crystal & method & remark & result \\
\hline
single In atom on suspended 1H-MoS$_2$ monolayer with three S-column vacancies surrounding a single ring & HSE06+rVV10 on r2SCAN+rVV10 geometries & not checked against measurements & energy barrier for passing through the monolayer from the landing site 1.59 eV; permeation barrier across the sheet, referenced to the lowest-energy site 1.84 eV \\
one Ir adatom on free-standing monolayer 1H-MoS$_2$ with one Mo replaced by Re & RPBE on r2SCAN+rVV10 geometries & not checked against measurements & energy barrier for passing through the monolayer from the landing site 3.70 eV \\
one hafnium atom on a suspended hexagonal BN single layer with a four-atom nanopore centred on a missing N site, its three neighbours also missing & r2SCAN+rVV10 & not checked against measurements; the atom falls into the opening, which then holds it; leaving the opening costs more & energy barrier for passing through the monolayer from the landing site 0.00 eV \\
Al on free-standing graphene with an O_4 divacancy (O substituting rim carbons) & RPBE on r2SCAN+rVV10 geometries & not checked against measurements; a trap on the path costs more to leave & energy barrier for passing through the monolayer from the landing site 1.05 eV \\
Zn/1H-WSe$_2$ free-standing monolayer with two adjacent top-face Se monovacancies (one Zn atom) & HSE06+rVV10 on r2SCAN+rVV10 geometries & not checked against measurements & penetration barrier from above, relative to the landing site 3.16 eV; through-layer migration barrier for an atom landing on the lower face, relative to its landing site 2.33 eV; permeation barrier across the sheet, referenced to the lowest-energy site 3.25 eV \\
one Hf atom on free-standing graphene with a single C vacancy & HSE06+rVV10 on r2SCAN+rVV10 geometries & not checked against measurements; leaving the opening costs more & energy barrier for passing through the monolayer from the landing site 5.29 eV \\
Fe on free-standing graphene with an O_4 divacancy (O substituting rim carbons) & r2SCAN+rVV10 & not checked against measurements; a lower path may be missing; a trap on the path costs more to leave; assumes that the spin changes freely & energy barrier for passing through the monolayer from the landing site 1.03 eV \\
one Sn atom on suspended single-layer 1H-WSe$_2$ with a vacancy cluster of one W plus three nearest-neighbour Se atoms, cut from the top face & RPBE on r2SCAN+rVV10 geometries & not checked against measurements; assumes that the spin changes freely; leaving the opening costs more & penetration barrier from above, relative to the landing site 0.55 eV; through-layer migration barrier for an atom landing on the lower face, relative to its landing site 0.57 eV \\
V adatom on suspended graphene with a 5-7 tilt grain boundary (misorientation angle 21.8°) & RPBE on r2SCAN+rVV10 geometries & not checked against measurements; assumes that the spin changes freely & energy barrier for passing through the monolayer from the landing site 3.87 eV \\
one Sb atom on free-standing monolayer h-BN with a four-atom hole (one N and its three neighbours) whose 6 rim atoms are replaced by O & RPBE on r2SCAN+rVV10 geometries & not checked against measurements; assumes that the spin changes freely & energy barrier for passing through the monolayer from the landing site 2.84 eV \\
isolated Ru atom on defective free-standing ML 1T-HfS$_2$ (one V_S, upper S sublayer) & RPBE on r2SCAN+rVV10 geometries & not checked against measurements; assumes that the spin changes freely & penetration barrier from above, relative to the landing site 1.60 eV; through-layer migration barrier for an atom landing on the lower face, relative to its landing site 2.08 eV \\
isolated W atom on defective free-standing ML 1T-HfSe$_2$ (one V_Se, upper Se sublayer) & RPBE on r2SCAN+rVV10 geometries & not checked against measurements; may not be converged; a trap on the path costs more to leave; assumes that the spin changes freely & penetration barrier from above, relative to the landing site 1.23 eV; through-layer migration barrier for an atom landing on the lower face, relative to its landing site 1.59 eV \\
one molybdenum atom on free-standing graphene with a six-atom hole (one ring) whose 6 rim atoms each carry one fluorine atom & HSE06+rVV10 on r2SCAN+rVV10 geometries & not checked against measurements; a trap on the path costs more to leave; the highest hop lies on one face, not in the crossing & energy barrier for passing through the monolayer from the landing site 1.26 eV \\
one Pt atom on free-standing monolayer 1H-TaS2 with one Ta vacancy & rev-vdW-DF2 & not checked against measurements; leaving the opening costs more & energy barrier for passing through the monolayer from the landing site 0.17 eV; permeation barrier across the sheet, referenced to the lowest-energy site 0.40 eV \\
one palladium atom on free-standing graphene with a six-atom hole (one ring) whose 6 rim atoms each carry one hydrogen atom & HSE06+rVV10 on r2SCAN+rVV10 geometries & not checked against measurements & energy barrier for passing through the monolayer from the landing site 0.89 eV \\
isolated Ti atom on defective free-standing ML 1H-TaS$_2$ (one V_S, upper S sublayer) & r2SCAN+rVV10 on rev-vdW-DF2 geometries & not checked against measurements; noisy, as this method makes the sheet falsely magnetic & penetration barrier from above, relative to the landing site 2.48 eV; through-layer migration barrier for an atom landing on the lower face, relative to its landing site 2.48 eV \\
one Ag atom on free-standing pristine monolayer 1H-MoS2, at 4% biaxial tension & rev-vdW-DF2 on r2SCAN+rVV10 geometries & not checked against measurements & energy barrier for passing through the monolayer from the landing site 3.42 eV \\
one Mo atom on free-standing pristine monolayer 1T-HfS2 & rev-vdW-DF2 on r2SCAN+rVV10 geometries & not checked against measurements & energy barrier for passing through the monolayer from the landing site 2.53 eV \\
single Bi atom on freestanding 1H-TaS$_2$ monolayer with an S divacancy formed by removing the top and bottom S atoms of one column & r2SCAN+rVV10 on rev-vdW-DF2 geometries & not checked against measurements; noisy, as this method makes the sheet falsely magnetic & energy barrier for passing through the monolayer from the landing site 1.84 eV \\
single Au atom on freestanding pristine monolayer 1T-SnS$_2$ & RPBE on r2SCAN+rVV10 geometries & not checked against measurements & energy barrier for passing through the monolayer from the landing site 2.23 eV \\
one Ca atom on free-standing monolayer 1H-MoS2 with one Mo vacancy & r2SCAN+rVV10 & not checked against measurements; a trap on the path costs more to leave; assumes that the spin changes freely; leaving the opening costs more & energy barrier for passing through the monolayer from the landing site 0.50 eV \\
one Cu adatom on free-standing monolayer 1H-MoS$_2$ with one Mo replaced by Re & RPBE on r2SCAN+rVV10 geometries & not checked against measurements; assumes that the spin changes freely & energy barrier for passing through the monolayer from the landing site 3.66 eV \\
Ag adatom on freestanding pristine h-BN monolayer, biaxially stretched by 4% & HSE06+rVV10 on r2SCAN+rVV10 geometries & not checked against measurements & energy barrier for passing through the monolayer from the landing site 7.81 eV \\
lone titanium atom on a free-standing one-layer 1H-MoS$_2$ membrane with a small pore of two neighbouring missing S columns & r2SCAN+rVV10 & not checked against measurements; leaving the opening costs more & energy barrier for passing through the monolayer from the landing site 1.87 eV \\